## YbAgS2 (I41/amd)
HSE06, harmonic results
highest Γ-point phonon frequency without LO-TO splitting (HSE06): 293 cm-1
largest imaginary phonon frequency (HSE06, given as negative, 0 if none): -77 cm-1
lowest ω_opt(Γ) from HSE06 (< 0 if imaginary): -22 cm-1
minimum phonon frequency over cell-doubling q-points from HSE06 (negative values denote imaginary frequencies): -77 cm-1
maximum phonon frequency (HSE06): 335 cm-1

## FeMgSi2O6 (C2/c)
harmonic phonons in HSE06 (with PBEsol+U's Born charges) results
highest Γ-point phonon frequency without LO-TO splitting (HSE06): 1059 cm-1
largest imaginary phonon frequency (HSE06, given as negative, 0 if none): -26 cm-1
lowest ω_opt(Γ) from HSE06 (< 0 if imaginary): 112 cm-1
minimum phonon frequency over cell-doubling q-points from HSE06 (negative values denote imaginary frequencies): -26 cm-1
maximum phonon frequency (HSE06): 1150 cm-1

## Ca3Ga3TaSi2O14 (P321)
harmonic phonons in HSE06 (as a correction to r²SCAN's) results
highest Γ-point phonon frequency without LO-TO splitting (HSE06): 1007 cm-1
largest imaginary phonon frequency (HSE06, given as negative, 0 if none): -31 cm-1
lowest ω_opt(Γ) from HSE06 (< 0 if imaginary): 48 cm-1
minimum phonon frequency over cell-doubling q-points from HSE06 (negative values denote imaginary frequencies): -25 cm-1
maximum phonon frequency (HSE06): 1052 cm-1

## TiMnCa4O8 (Cmmm)
harmonic phonons in HSE06 (as a correction to r²SCAN's, with PBEsol+U's Born charges) results
highest Γ-point phonon frequency without LO-TO splitting (HSE06): 902 cm-1
largest imaginary phonon frequency (HSE06, given as negative, 0 if none): -112 cm-1
lowest ω_opt(Γ) from HSE06 (< 0 if imaginary): -112 cm-1
minimum phonon frequency over cell-doubling q-points from HSE06 (negative values denote imaginary frequencies): -112 cm-1
highest phonon frequency calculated with HSE06: 903 cm-1